crystal, space group, system, method, remark, result
SnMoO5(100) surface, "P-1, no. 2", -, "G0W0 from r2SCAN, with the vacuum from r2SCAN", -, G0W0 ionization potential 9.10 eV; G0W0 electron affinity 5.23 eV
V2MoO8, "Pc, no. 7", -, r2SCAN+rVV10, -, enthalpy of formation -2.30 eV/atom
NdNi2Sn2, "P4/nmm, no. 129", -, r²SCAN, 4f moments left out, magnetic moment 0.00 μB/atom
LaYSiCl, P3m1, face: (0 0 1), "a learned potential, on slabs that it relaxed and DFT didn't", -, "average surface energy of the equilibrium crystal shape from slabs relaxed with a machine-learned potential rather than DFT 0.69 J m⁻²; area fraction of the dominant facet family in the Wulff shape (MLIP-relaxed slabs, no DFT relaxation) 31 %; flatness of the Wulff polyhedron based on surface slabs relaxed only with a machine-learned force field 1.66; Wulff shape elongation (MLIP-relaxed slabs, no DFT relaxation) 1; Wulff shape sphericity (MLIP-relaxed slabs, no DFT relaxation) 0.87; {001} contribution to the surface area of the equilibrium crystal shape (ECS), from slabs optimized with an ML potential rather than DFT 31 %"
CuGaSiTe4, I-4, -, HSE06, -, "calculated smallest direct band-gap energy E_g,dir 2.08 eV"
BaLaAl4, P-3m1, -, r²SCAN, -, enthalpy of formation -0.35 eV/atom
BaZnBr4, "I41/a, no. 88", -, a fit to the RPA's screening (on r2SCAN's bands), -, screening wavenumber 1.20 Å⁻¹
OsAl12, Im-3, (310) surface, r²SCAN, -, γ_surf 1.20 J m⁻²
Hf5Sn3H8, "P4/mmm, no. 123", -, r²SCAN, -, average surface energy γ_avg of the Wulff particle 0.67 J m⁻²; relative area of the most exposed facet family in the Wulff construction 58 %; flatness of the minimum-surface-energy crystal shape 3.44; particle elongation (Gibbs–Wulff construction) 1; sphericity of the equilibrium crystal shape 0.72; E_form (5 nm NP) -0.324 eV/atom
ThPtGaGe2, "I4mm, no. 107", -, r2SCAN+rVV10, -, volume per atom 19.4 Å^3/atom
thallium(I) hexafluoroantimonate, "R-3, no. 148", -, r²SCAN, -, electronic part of the relative permittivity at the r²SCAN level 2.51
Ba3La4O9, R-3m, -, r²SCAN, -, enthalpy of formation -3.31 eV/atom